[r²SCAN+U] Co3(AsO4)2 [P21/c]: bulk modulus = 93 GPa
[r²SCAN] Er4CuS3 [Cmmm]: volume = 20.7 Å³/atom
[r²SCAN] CsCOF3 [P21/c]: volume = 18.2 Å³/atom
[r²SCAN] Bi2Ga4O9 [Pbam]: shear modulus = 57 GPa, Young's modulus = 145 GPa
[r²SCAN+rVV10] K2CuCl4·2H2O [P42/mnm]: density = 2.52 g/cm³, energy above competing phases = -3 meV/atom, cohesive energy = 3.42 eV/atom; vs experimental value: density 2.418 g/cm³ (mitscherlichite)
[r²SCAN] CdSc2O4 [Fd-3m]: net moment = 0.00 μB/atom
[r²SCAN] GdVO4(100) surface [I41/amd]: surface energy = 0.62 J/m2
[derived from diffusion Monte Carlo on cohesion (with LDA's fixed nodes) and from the RPA on formation and cohesion (on r²SCAN's orbitals)] NaSbI4 [P2/c]: shortfall of the RPA's cohesive energy = 0.14 eV per atom